Simulation summary

rhombohedral MgBiO3 (#146) was studied in MACE-MPA-0 (machine-learned potential), where its formation energy equals -1.80 eV/atom.
Within LDA, tetragonal Sr2CuSi2O7 (#113) is found to have a largest spin moment on one atom of 0.582 μB.
Within SOGGA11, a neutral magnesium-on-lanthanum antisite defect (Mg_La) in tetragonal Mg6LaCu2 (#123) (72 atoms per supercell, pure elements as reference) (remark: doubtful: it includes the strain energy of another functional's geometry) is found to have a formation energy of 0.85 eV.
A neutral Be vacancy in BeCd3S2Te2 (R3m) (32-atom cell, from the pure elements) was studied in r²SCAN+D3(BJ) (remark: doubtful: it includes the strain energy of another functional's geometry), where its formation energy equals 2.64 eV.
orthorhombic CaMg2S3 (#71) was studied in HSE06, where its calculated smallest direct gap equals 4.170 eV and its hole mass (harmonic mean over directions) equals 0.529 m_e.
Within r²SCAN, monoclinic ordered Rb0.5Na0.5PbAs (#8) is found to have a shear modulus (Hill average) of 13.70 GPa, a Young's modulus (Hill average) of 34.51 GPa, a Poisson's ratio (Hill average) of 0.259, a longitudinal speed of sound in a polycrystal of 2.692 km/s, a transverse speed of sound in a polycrystal of 1.536 km/s and an elastic Debye temperature of 160.0 K.
Ti substituting for Ta (next to 10 Co and 2 Rh) in Ta3RhCo8 (P2/m) (1 in 6) was studied in r²SCAN, where its lattice constant a equals 5.132 Å, its lattice constant b equals 3.622 Å, its lattice constant c equals 8.104 Å, its mean distance from the doped site to its 12 nearest neighbours equals 2.557 Å and its change in volume per atom equals -0.767 %.
TiNi9Sb2 (P4/mmm) was studied in r²SCAN, where its lattice constant a equals 3.662 Å and its lattice constant c equals 10.90 Å.
Within HSE06, platinum-site silver (Ag_Pt) (next to 11 Fe and 1 Mn) in monoclinic MnFe8Pt3 (#10) (site fraction 1/6) (remark: not the ground state) is found to have a density of states within about 0.4 eV of the Fermi level of 0.318 states/eV per atom, a spin polarisation near the Fermi level of -49.94 %, a net spin moment of the cell of 59.04 μB and a largest spin moment on one atom of 3.978 μB.
Within HSE06, monoclinic RbAgO2 (#15) is found to have a shortest distance between two atoms of 1.986 Å.
A neutral vanadium-on-gold antisite defect in hexagonal V4AuSiC2 (#187) (32 atoms per supercell, pure elements as reference) was studied in HSE06 (remark: doubtful: it includes the strain energy of another functional's geometry), where its formation energy equals 0.33 eV.
Within HSE06, palladium-site lithium (Li_Pd) in orthorhombic ZrPdSi (#62) (site fraction 1/8) is found to have a substitution energy of 1.75 eV.